Calculated properties

* ScPt2Si2 (scandium platinum silicide) (P4/nmm, #129), Sn dopant on a Si site (Sn(Si)) (4-fold site), substituted fraction x = 1/16: r²SCAN a-axis length 3.917 Å, cell parameter along the c axis 10.68 Å, average distance from the dopant site to its 4 nearest neighbors 2.604 Å, per-atom volume change ΔV/V_0 1.349 %
* kesterite BeCu2SnSe4, Pb dopant on a Sn site (Pb(Sn)), substituted fraction x = 1/4: r²SCAN ΔE_sub 0.57 eV
* PdNi2Sn4 intermetallic (C2/m, #12), (110) slab, t_film = 7.8 Å: r²SCAN specific surface energy 1.09 J/m2
* Ti2TaCu6 intermetallic (P6/mmm, #191), (10-10) slab, t_film = 12.6 Å: PBEsol vacuum work function 4.74 eV
* HfFeGe (P4/nmm), (001) surface, 18.7 Å film: N12 vacuum work function 3.12 eV
* TaNb2VC2 (P3m1), (11-20) surface, 7.7 Å film: r²SCAN+SOC (remark: doubtful: it includes the strain energy of another functional's geometry) specific surface energy 3.29 J/m2
* ordered LiBaP0.5Sb0.5 (11-20) surface (P-6m2, #187), t_film = 7.0 Å: SCAN+rVV10 valence band maximum below the vacuum level 3.03 eV
* SrSnZnSb2 (strontium tin zinc antimonide) (Cmc2_1, #36): r²SCAN a-axis length 4.722 Å, lattice parameter b 17.25 Å, cell parameter along the c axis 7.338 Å, calculated density 5.726 g/cm³, mean nearest-neighbour (NN) spacing 2.928 Å, average bond length from Zn to its 4 closest atoms 2.787 Å
* Hf3VIr12 intermetallic (P4/mmm, #123), Au dopant on an Ir site (Au(Ir)) (site 2 of 5), substituted fraction x = 1/24: mBEEF (remark: doubtful: it includes the strain energy of another functional's geometry) ΔE_sub 1.21 eV
* In2GaAs3 (indium gallium arsenide) (Cmc2_1, #36), (100) slab, t_film = 4.1 Å: rMS-RPBEl computed lowest direct bandgap 2.226 eV
* ZrIr2Pt intermetallic (P4/mmm, #123), neutral Pt vacancy (V(Pt)), 32-site supercell, all Δμ = 0 relative to the elemental phases: TM (remark: doubtful: it includes the strain energy of another functional's geometry) defect formation energy 3.90 eV
* ordered Ge0.5Sn0.5Se0.75Te0.25 (Amm2, #38): HISS computed electronic band gap 0.63 eV
* Cd2SSe (P-1), neutral S vacancy (site 1 of 2), 36-atom cell: HSE06 computed widest gap in the density of states around E_F 0.650 eV, computed HOMO-LUMO energy gap ΔE_HL 0.000 eV
* Ba2Zn4In3Sn (P-4m2), Al substituting for Zn (site 2 of 3), 1 in 16: PBEsol ΔE_sub -0.04 eV
* Sc4AgZn intermetallic (P4/mmm, #123): v2-sregTM computed electronic band gap 0.00 eV
* Ag3In intermetallic (C2/m, #12), neutral Ag vacancy (V(Ag)) (site 1 of 3), supercell of 32 atoms, under indium-rich conditions: PET-OMat-S (machine-learned potential) defect formation energy 0.36 eV
* CaSb (calcium antimonide) (P6_3/mmc, #194), (10-10) slab, t_film = 12.3 Å: GAM computed electronic band gap 0.00 eV
* BaMg6Ag2 intermetallic (P4/mmm, #123), In dopant on a Mg site (In(Mg)) (site 2 of 3), doped with 4.17% indium: r²SCAN mean density of states in a window of roughly ±0.4 eV centred on E_F 0.465 states/eV per atom
* HfNi2As2 (hafnium nickel arsenide) (P-3m1, #164): OFR2 mean density of states in a window of roughly ±0.4 eV centred on E_F 0.618 states/eV per atom
* LaCu2GeSi (I4mm), In substituting for Si, 1 in 5: r²SCAN+rVV10 ΔE_sub 0.74 eV
* α-UH2O4, Nb dopant on a U site (Nb(U)), substituted fraction x = 1/8: PBEsol cell spin magnetic moment 0.927 μB, highest spin magnetic moment among all atomic sites 0.108 μB
* ecandrewsite (zinc metatitanate): r²SCAN a-axis length 5.082 Å, cell parameter along the c axis 13.89 Å [experimental value: a = 5.077, c = 13.92 Å (ecandrewsite (ilmenite type), powder)]
* Sr3Sn5 intermetallic (Cmcm, #63): SevenNet-0 (machine-learned potential) incompressibility 27 GPa
* CaHf2Ni9 intermetallic (C2/m, #12), Fe dopant on a Ni site (Fe(Ni)) (site 2 of 3), substituted fraction x = 1/27: r²SCAN a-axis length 8.412 Å, lattice parameter b 4.858 Å, cell parameter along the c axis 8.303 Å, average distance from the dopant site to its 6 nearest neighbors 2.465 Å, per-atom volume change ΔV/V_0 0.459 %
* ordered Cd0.2Hg0.6Zn0.2Se (Imm2, #44), neutral Zn-on-Hg antisite defect (Zn(Hg)) (site 1 of 3), 30-site supercell, all Δμ = 0 relative to the elemental phases: r²SCAN+SOC (remark: doubtful: it includes the strain energy of another functional's geometry) defect formation energy -1.04 eV
* ordered SnGe0.5Si1.5C (Pmm2, #25): TM (remark: doubtful: it includes the strain energy of another functional's geometry) formation energy referenced to the Pmm2 phases of Ge3Si3C2 and Sn3Si3C2 57.44 meV atom⁻¹
* Sr3CaAg4 (P4/mmm), Cd substituting for Ag, 1 in 16: r²SCAN ΔE_sub -0.13 eV
* ordered BeSn0.5Ge0.5P2 (I-4, #82), Si dopant on a Ge site (Si(Ge)), substituted fraction x = 1/4: r²SCAN computed widest gap in the density of states around E_F 1.233 eV, computed HOMO-LUMO energy gap ΔE_HL 1.233 eV
* NbW3Mo2C3 (niobium tungsten molybdenum carbide) (P3m1, #156), neutral Mo vacancy (V(Mo)) (site 1 of 2), 36-site supercell, all Δμ = 0 relative to the elemental phases: rev-vdW-DF2 (remark: doubtful: it includes the strain energy of another functional's geometry) defect formation energy 3.83 eV
* MgYAl (P-62m), (10-10) surface, 12.6 Å film: r²SCAN+SOC computed electronic band gap 0.00 eV
* Pd12CuSn3 intermetallic (P4/mmm, #123), neutral Pd vacancy (V(Pd)) (site 3 of 5), 32-atom supercell: r²SCAN mean outward NN displacement Δr around the defect -0.043 Å, largest host-atom relaxation distance 0.073 Å
* BaIr4Ge6 (I-42m), neutral Ir vacancy, 33-atom cell: r²SCAN+SOC mean density of states in a window of roughly ±0.4 eV centred on E_F 0.287 states/eV per atom